DFT results

PBEsol run on TlHgInBr5Cl (space group P1, no. 1) (remark: doubtful: the cell and its end members may not have kept one structure) finished: ΔE_mix vs. P312 TlHgInCl6 and P312 TlHgInBr6 = -0.673 meV per atom